According to the study of a defect (r²SCAN, against HSE06's band edges), Ni replacing Cu (Ni_Cu) in SnMgCuLiS₄ [I4̄] has a defect formation energy at mid-gap under the most favorable growth conditions of 0.71 eV. At the the study of a defect (r²SCAN+rVV10, against HSE06's band edges, with one trapped carrier's self-interaction removed) level, Ca on La's site in La2MgPtO6 [P21/c] shows a defect formation energy at mid-gap under the most favorable growth conditions of -0.47 eV.